First-principles data

We ran r²SCAN+U on the (010) MnGe2F6 surface [P21/c] (Ge-terminated, with F, F and F beneath) and found that its surface energy per unit area is 0.18 J m-2.
When the (100) Ca4Mn2O7 surface [Cmce] (terminated by 2 O, with 2 Ca beneath) is calculated with r²SCAN+U, the surface energy per unit area is 0.91 J m-2.
When the (010) Eu2Rh5B4 surface [Fmmm] (terminated by half a layer of Eu2Rh, with 2 B beneath) is calculated with DFT-r2SCAN, the surface energy per unit area is 1.61 J m-2.
When the (010) Ag2SeO4 surface [Fddd] (terminated by 2 O, with Ag beneath) is calculated with DFT-r2SCAN, the surface energy per unit area is 0.37 J m-2.
When the (110) C15H16AgN3O3S surface [P-1] (terminated by 2 H (out of C2H5S), with half a layer of C, C2H3S (out of C2H5S) and C3H beneath) is calculated with r²SCAN+rVV10, the surface energy per unit area is 0.12 J m-2.
When the (001) HgCd3Te4 surface [I-42m] (terminated by half a layer of Cd, with 2 Te beneath) is calculated with r²SCAN+rVV10, the surface energy per unit area is 0.44 J m-2.
When the (0001) surface plane of ecandrewsite (ZnTiO3) (Zn-terminated, with 3 O beneath) is calculated with DFT-r2SCAN, the surface energy per unit area is 0.73 J m-2.
When the (01-12) Ba3HfSn2O9 surface [P-3m1] (terminated by half a layer of O, with BaSnO, 2 O and BaHfO beneath) is calculated with DFT-r2SCAN, the surface energy per unit area is 1.30 J m-2.
When the (11-20) surface of K6CdO4 [P63mc] (ending in K (out of KO) over O (out of KO) and K) is calculated with DFT-r2SCAN, the surface energy per unit area is 0.34 J m-2.
When the (001) LaCu2Si2 surface [I4/mmm] (terminated by half a layer of La, with Si beneath) is calculated with DFT-r2SCAN, the surface energy per unit area is 1.70 J m-2.
We ran DFT-r2SCAN on the (10-10) surface of TmRhSn [P-62m] (ending in Tm over Rh) and found that its surface energy per unit area is 1.46 J m-2.
When the (10-10) surface of SrCu2GeS4 [P3221] (ending in S over S and Sr) is calculated with DFT-r2SCAN, the surface energy per unit area is 0.69 J m-2.
We ran DFT-r2SCAN on the (101) scheelite-type AgTcO4 surface (Ag-terminated, with O beneath) and found that its surface energy per unit area is 0.27 J m-2.
We ran DFT-r2SCAN on the (10-1) Mg5ZnO6 surface [C2/m] (Mg5ZnO6-terminated, with Mg5ZnO6 beneath) and found that its surface energy per unit area is 1.04 J m-2.
We ran DFT-r2SCAN on the (211) CeCd surface [P4/mmm] (CeCd-terminated, with CeCd beneath) and found that its surface energy per unit area is 0.91 J m-2.
When the (110) Ni8Ir surface [I4/mmm] (terminated by 3 Ni, with Ni2Ir beneath) is calculated with DFT-r2SCAN, the surface energy per unit area is 2.49 J m-2.